Relaxed structures from a DFT study of the reaction N-Ti(NMe2)3* + N2H4 → N-Ti(NMe2)2(NHNH2)* + HNMe2 (co-reactant's ligand exchange; following N-H* + Ti(NMe2)4 → N-Ti(NMe2)3* + HNMe2; the grafted Ti is bonded to one NH of the surface) on β-Si3N4(0001) with 6.0 NH2 and 6.0 NH per nm²

They can include metastable forms, forms that only their symmetry keeps from distorting, and reference structures, such as a clean host or a free molecule. Many lattices were held, and may come from another functional. Learned potentials proposed many of the starting structures, and made any amorphous part.

A slab (4 C, 59 H, 73 N, 45 Si and 1 Ti atoms), relaxed in r2SCAN+rVV10 with the first 60 atoms held:
182
Lattice="13.1581 0 0 -6.5791 11.3953 0 0 0 27.5" pbc="T T F"
H 10.907 0.976 6
H 6.859 1.361 6
H 1.971 1.461 6
H 4.328 4.775 6
H 0.28 5.159 6
H 8.55 5.26 6
H -2.251 8.573 6
H 6.859 8.958 6
H 1.971 9.058 6
H 4.546 1.866 6.36
H -0.657 2.727 6.36
H 9.269 3.005 6.359
H -2.033 5.664 6.36
H 5.922 6.525 6.36
H 2.689 6.803 6.359
H 4.546 9.463 6.36
H -0.657 10.323 6.36
H -3.89 10.602 6.359
N 8.772 0 7.197
Si 10.487 0.212 7.197
Si 7.731 1.379 7.197
Si 1.52 2.207 7.197
N -0.203 2.392 7.197
N 4.609 2.426 7.197
N 8.752 2.779 7.197
N 2.193 3.798 7.197
Si 3.908 4.011 7.197
Si 1.152 5.177 7.197
Si 8.099 6.006 7.197
N -1.97 6.225 7.197
N 6.376 6.191 7.197
N 2.173 6.577 7.197
N -4.386 7.597 7.197
Si -2.672 7.809 7.197
Si 7.731 8.975 7.197
Si 1.52 9.804 7.197
N -0.203 9.989 7.197
N 4.609 10.023 7.197
N -4.406 10.375 7.197
N 4.386 0 8.649
N 10.985 1.02 8.649
N 1.97 1.372 8.649
N 6.783 1.406 8.649
Si 5.059 1.591 8.649
Si -1.152 2.42 8.649
Si 9.251 3.586 8.649
N -2.193 3.799 8.649
N 4.406 4.818 8.649
N 0.203 5.205 8.649
N 8.549 5.171 8.649
Si -1.52 5.389 8.649
Si 5.427 6.218 8.649
Si 2.672 7.384 8.649
N 4.386 7.597 8.649
N -2.173 8.617 8.649
N 1.97 8.969 8.649
N 6.782 9.003 8.649
Si 5.059 9.188 8.649
Si -1.152 10.017 8.649
Si -3.908 11.183 8.649
Si 10.49 0.198 10.094
Si 7.737 1.382 10.1
Si 1.507 2.209 10.1
N -0.218 2.393 10.091
N 4.618 2.412 10.094
N 8.759 2.789 10.097
N 2.194 3.799 10.129
Si 3.915 3.997 10.1
Si 1.162 5.192 10.099
Si 8.086 6.012 10.099
N -1.963 6.213 10.093
N 6.361 6.192 10.095
N 2.183 6.594 10.097
N -4.387 7.601 10.13
Si -2.666 7.799 10.101
Si 7.736 8.989 10.104
Si 1.506 9.8 10.11
N -0.219 9.986 10.093
N 4.62 10.01 10.098
N -4.401 10.39 10.094
N 2.193 11.391 10.122
N 10.982 1.01 11.54
Si -1.163 2.408 11.549
Si 9.247 3.608 11.547
N 1.955 1.375 11.552
N 6.794 1.402 11.55
Si 5.077 1.582 11.553
N -2.192 3.801 11.649
N 4.415 4.8 11.552
N 0.218 5.22 11.552
N 8.543 5.187 11.554
Si -1.501 5.387 11.551
Si 5.413 6.209 11.554
Si 2.665 7.407 11.561
N -2.168 8.6 11.554
N 1.948 8.977 11.571
N 6.795 9.018 11.562
Si 5.075 9.19 11.565
Si -1.161 10.007 11.555
Si -3.913 11.197 11.556
N -2.196 11.393 11.645
N 4.386 7.602 11.656
N -0.147 2.432 12.922
N 4.575 2.449 12.937
N 8.715 2.742 12.92
N 6.42 6.215 12.936
N -2.017 6.253 12.932
N 2.187 6.509 12.939
N -0.162 10.025 12.935
N -4.409 10.325 12.942
Si 10.464 0.235 13.002
Si 7.714 1.361 13.02
Si 1.544 2.207 13.014
Si 3.906 4.02 13.014
Si 1.149 5.152 13.011
Si 8.112 6.018 13.009
Si -2.679 7.828 13.017
Si 7.719 8.964 13.031
N 4.574 10.068 12.952
Si 1.532 9.806 13.06
N 8.768 0.01 13.158
N 2.201 3.794 13.179
N -4.382 7.6 13.182
H 4.158 1.818 13.623
H -0.477 3.11 13.61
H -2.373 5.613 13.638
H 2.955 6.439 13.611
H 6.086 6.903 13.614
H -3.652 10.287 13.626
H -0.528 10.673 13.632
H 4.189 9.439 13.657
H 9.113 3.12 13.77
H 1.777 7.95 14.276
N 6.756 1.313 14.449
N 2.097 1.377 14.425
N 4.34 4.928 14.41
N 0.133 5.081 14.413
N -2.231 8.717 14.426
N 6.732 8.861 14.441
N 11.017 1.019 14.455
H 12.032 1.067 14.476
H 10.696 1.978 14.548
N 8.614 5.17 14.453
N 1.956 8.943 14.477
H 1.787 0.425 14.566
H 6.066 2.028 14.628
H 5.306 5.184 14.553
H -0.486 5.87 14.552
H -1.245 8.882 14.582
H 7.996 4.423 14.748
H 6.044 9.564 14.668
H 8.749 5.805 15.231
H 7.209 0.972 15.285
H 2.042 1.918 15.278
H 3.879 4.669 15.271
H 0.65 4.885 15.261
H -2.698 8.435 15.277
H 7.205 8.535 15.273
H 10.167 0.183 15.802
H -0.283 10.279 16.092
Ti 2.402 9.019 16.369
N 3.163 10.982 16.541
H 2.372 5.331 16.615
H 4.747 5.994 16.906
H 1.121 6.558 16.904
N 3.087 7.299 16.946
N 4.046 9.912 16.913
H 5.125 7.711 17.125
C 2.131 6.245 17.189
C -0.303 10.013 17.153
H 9.376 0.123 17.324
H -1.224 9.433 17.334
C 4.408 6.929 17.382
N 0.879 9.271 17.522
H -0.401 10.949 17.732
H 4.463 10.054 17.829
H 2.104 5.95 18.253
H 4.447 6.758 18.473
C 0.896 8.931 18.926
H 0.027 8.311 19.205
H 1.801 8.371 19.173
H 0.863 9.829 19.567

A slab (4 C, 59 H, 73 N, 45 Si and 1 Ti atoms), relaxed in r2SCAN+rVV10 with the first 60 atoms held:
182
Lattice="13.1581 0 0 -6.5791 11.3953 0 0 0 27.5" pbc="T T F"
H 10.907 0.976 6
H 6.859 1.361 6
H 1.971 1.461 6
H 4.328 4.775 6
H 0.28 5.159 6
H 8.55 5.26 6
H -2.251 8.573 6
H 6.859 8.958 6
H 1.971 9.058 6
H 4.546 1.866 6.36
H -0.657 2.727 6.36
H 9.268 3.005 6.359
H -2.033 5.664 6.36
H 5.922 6.525 6.36
H 2.69 6.803 6.359
H 4.546 9.463 6.36
H -0.657 10.323 6.36
H -3.89 10.602 6.359
N 8.772 0 7.197
Si 10.487 0.212 7.197
Si 7.731 1.378 7.197
Si 1.52 2.207 7.197
N -0.203 2.392 7.197
N 4.609 2.426 7.197
N 8.752 2.779 7.197
N 2.193 3.798 7.197
Si 3.908 4.011 7.197
Si 1.152 5.177 7.197
Si 8.099 6.006 7.197
N -1.97 6.225 7.197
N 6.376 6.19 7.197
N 2.173 6.577 7.197
N -4.386 7.597 7.197
Si -2.672 7.809 7.197
Si 7.731 8.975 7.197
Si 1.52 9.804 7.197
N -0.203 9.989 7.197
N 4.609 10.023 7.197
N -4.406 10.375 7.197
N 4.386 0 8.649
N 10.985 1.02 8.649
N 1.97 1.372 8.649
N 6.782 1.406 8.649
Si 5.059 1.591 8.649
Si -1.152 2.42 8.649
Si 9.251 3.586 8.649
N -2.193 3.798 8.649
N 4.406 4.818 8.649
N 0.203 5.205 8.649
N 8.549 5.171 8.649
Si -1.52 5.39 8.649
Si 5.427 6.218 8.649
Si 2.672 7.384 8.649
N 4.386 7.597 8.649
N -2.173 8.617 8.649
N 1.97 8.969 8.649
N 6.782 9.003 8.649
Si 5.059 9.188 8.649
Si -1.152 10.017 8.649
Si -3.908 11.183 8.649
Si 10.493 0.199 10.105
Si 7.74 1.388 10.1
Si 1.504 2.208 10.101
N -0.22 2.388 10.097
N 4.617 2.414 10.093
N 8.762 2.791 10.093
N 2.193 3.798 10.132
Si 3.914 3.999 10.101
Si 1.16 5.189 10.101
Si 8.085 6.006 10.102
N -1.961 6.212 10.095
N 6.36 6.189 10.095
N 2.183 6.588 10.093
N -4.386 7.597 10.133
Si -2.664 7.797 10.1
Si 7.738 8.987 10.1
Si 1.507 9.802 10.107
N -0.218 9.991 10.09
N 4.617 10.007 10.097
N -4.4 10.388 10.092
N 2.194 11.393 10.132
Si -1.165 10.013 11.545
Si -3.91 11.202 11.548
N 4.384 0.005 11.635
N 10.992 0.993 11.564
N 1.95 1.376 11.554
N 6.795 1.425 11.556
Si 5.076 1.589 11.552
Si -1.164 2.4 11.561
Si 9.253 3.602 11.553
N -2.187 3.797 11.645
N 4.418 4.794 11.558
N 0.218 5.218 11.556
N 8.532 5.173 11.556
Si -1.501 5.385 11.556
Si 5.417 6.205 11.557
Si 2.666 7.4 11.555
N 4.386 7.594 11.648
N -2.164 8.602 11.551
N 1.938 8.965 11.564
N 6.795 9.019 11.556
Si 5.073 9.181 11.56
N -0.161 2.409 12.945
N 4.564 2.441 12.943
N 8.777 2.718 12.93
N 6.426 6.226 12.939
N -2.013 6.253 12.938
N 2.2 6.496 12.931
N -0.168 10.049 12.925
N 4.557 10.038 12.947
N -4.39 10.324 12.928
Si 10.47 0.218 13.031
Si 7.738 1.362 13.007
Si 1.533 2.2 13.02
Si 3.899 4.015 13.017
Si 1.148 5.148 13.015
Si 8.121 6.01 13.018
Si -2.677 7.827 13.012
Si 7.735 8.967 13.009
Si 1.523 9.793 13.048
N 2.196 3.786 13.181
N -4.381 7.6 13.179
N 2.187 11.386 13.172
H 4.124 1.808 13.614
H 9.543 2.654 13.604
H -0.505 3.076 13.636
H -2.438 5.622 13.619
H 2.98 6.41 13.587
H 6.089 6.909 13.619
H 4.165 9.409 13.649
H -3.631 10.275 13.609
H -0.526 10.711 13.61
H 1.82 7.914 14.283
N 10.882 1.109 14.45
N 2.101 1.365 14.426
N 4.342 4.923 14.422
N 0.148 5.086 14.421
N 8.685 5.176 14.421
N -2.23 8.741 14.413
N 6.75 8.928 14.427
H 1.781 0.413 14.55
N 6.777 1.392 14.46
H 6.092 2.142 14.466
H 8.402 4.212 14.535
H 5.322 5.141 14.542
H -0.517 5.838 14.542
H -1.243 8.948 14.512
N 1.94 8.917 14.456
H 6.083 9.681 14.54
H 11.856 1.299 14.635
H 10.39 0.791 15.278
H 7.415 1.494 15.251
H 2.011 1.898 15.281
H 3.925 4.594 15.283
H 0.661 4.916 15.278
H 8.602 5.695 15.285
H -2.619 8.382 15.276
H 7.278 8.778 15.277
H -0.068 11.275 15.742
H -0.393 7.785 16.149
H 5.274 8.131 16.114
H 3.696 7.376 16.32
Ti 1.98 9.364 16.346
N 0.354 10.708 16.486
C 4.403 8.079 16.78
N 1.641 11.234 16.877
N 3.785 9.376 16.987
H 5.575 10.498 17.023
H -0.063 6.362 17.144
C -0.082 7.465 17.147
H -0.288 10.532 17.253
N 1.208 8.019 17.49
C 4.661 10.322 17.618
H 4.724 7.633 17.737
H 4.155 11.283 17.741
H 8.18 0.233 17.812
H -0.869 7.765 17.864
H 4.992 9.978 18.614
H 1.803 6.432 18.755
C 1.685 7.53 18.761
H 2.65 7.979 19.001
H 0.984 7.767 19.579

A slab (4 C, 59 H, 73 N, 45 Si and 1 Ti atoms), relaxed in r2SCAN+rVV10 with the first 60 atoms held:
182
Lattice="13.1581 0 0 -6.5791 11.3953 0 0 0 27.5" pbc="T T F"
H 10.907 0.976 6
H 6.859 1.361 6
H 1.971 1.461 6
H 4.328 4.775 6
H 0.28 5.159 6
H 8.55 5.26 6
H -2.251 8.573 6
H 6.859 8.958 6
H 1.971 9.058 6
H 4.546 1.866 6.36
H -0.657 2.727 6.36
H 9.268 3.005 6.359
H -2.033 5.664 6.36
H 5.922 6.525 6.36
H 2.69 6.803 6.359
H 4.546 9.463 6.36
H -0.657 10.323 6.36
H -3.89 10.602 6.359
N 8.772 0 7.197
Si 10.487 0.212 7.197
Si 7.731 1.378 7.197
Si 1.52 2.207 7.197
N -0.203 2.392 7.197
N 4.609 2.426 7.197
N 8.752 2.779 7.197
N 2.193 3.798 7.197
Si 3.908 4.011 7.197
Si 1.152 5.177 7.197
Si 8.099 6.006 7.197
N -1.97 6.225 7.197
N 6.376 6.19 7.197
N 2.173 6.577 7.197
N -4.386 7.597 7.197
Si -2.672 7.809 7.197
Si 7.731 8.975 7.197
Si 1.52 9.804 7.197
N -0.203 9.989 7.197
N 4.609 10.023 7.197
N -4.406 10.375 7.197
N 4.386 0 8.649
N 10.985 1.02 8.649
N 1.97 1.372 8.649
N 6.782 1.406 8.649
Si 5.059 1.591 8.649
Si -1.152 2.42 8.649
Si 9.251 3.586 8.649
N -2.193 3.798 8.649
N 4.406 4.818 8.649
N 0.203 5.205 8.649
N 8.549 5.171 8.649
Si -1.52 5.39 8.649
Si 5.427 6.218 8.649
Si 2.672 7.384 8.649
N 4.386 7.597 8.649
N -2.173 8.617 8.649
N 1.97 8.969 8.649
N 6.782 9.003 8.649
Si 5.059 9.188 8.649
Si -1.152 10.017 8.649
Si -3.908 11.183 8.649
Si 10.492 0.2 10.101
Si 7.739 1.388 10.101
Si 1.505 2.208 10.102
N -0.22 2.392 10.096
N 4.616 2.413 10.095
N 8.76 2.791 10.094
N 2.191 3.799 10.132
Si 3.913 3.997 10.101
Si 1.158 5.189 10.102
Si 8.086 6.007 10.101
N -1.963 6.211 10.095
N 6.361 6.191 10.094
N 2.183 6.589 10.094
N -4.386 7.598 10.132
Si -2.665 7.798 10.102
Si 7.738 8.988 10.101
Si 1.505 9.803 10.104
N -0.219 9.988 10.093
N 4.617 10.009 10.096
N -4.4 10.39 10.094
N 2.194 11.393 10.129
N 4.385 0.001 11.644
N 10.991 1 11.555
N 1.952 1.377 11.556
N 6.796 1.42 11.551
Si 5.08 1.586 11.555
Si -1.164 2.407 11.558
Si 9.242 3.6 11.557
N 10.962 3.797 11.65
N 4.413 4.799 11.555
N 0.215 5.226 11.558
N 8.531 5.175 11.555
Si -1.508 5.385 11.557
Si 5.419 6.204 11.554
Si 2.671 7.4 11.552
N 4.389 7.596 11.65
N -2.167 8.6 11.556
N 1.947 8.967 11.56
N 6.794 9.018 11.556
Si 5.075 9.184 11.557
Si -1.164 10.008 11.553
Si -3.912 11.2 11.554
N -0.155 2.423 12.937
N 4.574 2.45 12.94
N 8.74 2.73 12.939
N -2.027 6.248 12.939
N 6.421 6.218 12.938
N 2.204 6.508 12.942
N -0.163 10.03 12.934
N 4.557 10.05 12.94
N -4.405 10.325 12.937
Si 10.47 0.23 13.019
Si 7.718 1.362 13.021
Si 1.538 2.208 13.018
Si 3.904 4.016 13.014
Si 1.148 5.155 13.017
Si 8.115 6.007 13.018
Si -2.685 7.827 13.018
Si 7.726 8.963 13.016
Si 1.53 9.812 13.026
N 8.77 0.001 13.166
N 2.199 3.797 13.178
N 8.77 7.597 13.18
H 4.171 1.817 13.632
H 9.496 2.684 13.623
H -0.493 3.099 13.624
H -2.475 5.615 13.605
H 3.006 6.376 13.565
H 6.087 6.907 13.614
H 4.178 9.421 13.646
H -3.645 10.275 13.618
H -0.498 10.727 13.601
H 1.92 7.922 14.219
N 10.907 1.138 14.417
N 6.742 1.256 14.429
N 2.096 1.379 14.429
N 4.337 4.932 14.417
N 0.137 5.1 14.414
N 8.678 5.177 14.424
N -2.246 8.733 14.419
N 1.972 8.932 14.443
N 6.724 8.892 14.423
H -0.582 5.811 14.465
H -1.276 8.992 14.54
H 1.783 0.425 14.552
H 11.882 1.347 14.575
H 8.373 4.223 14.563
H 5.319 5.135 14.551
H 6.076 9.654 14.575
H 6.084 1.977 14.676
H 7.146 0.768 15.22
H 10.425 0.88 15.267
H 1.988 1.913 15.282
H 3.903 4.612 15.274
H 0.632 5.016 15.293
H 8.642 5.711 15.282
H -2.662 8.427 15.289
H 7.222 8.659 15.273
H 4.323 7.647 15.701
H -0.422 7.488 16.048
Ti 1.687 9.057 16.31
N 0.175 7.964 16.715
C 4.379 7.764 16.786
H 8.704 1.315 16.921
H 5.306 8.314 17.018
N 1.202 10.798 17
H 3.234 11.326 17.077
H 6.209 0.815 17.202
H 4.484 6.759 17.229
H -0.862 10.508 17.218
N 3.216 8.453 17.298
C 8.836 0.321 17.382
C -0.081 11.201 17.54
N -0.199 7.567 18.039
H 8.869 0.472 18.474
H 0.577 7.067 18.467
H -0.348 8.406 18.596
H -0.065 11.234 18.643
C 3.267 8.624 18.733
H 4.155 9.202 19.04
H 2.383 9.161 19.093
H 3.314 7.657 19.26
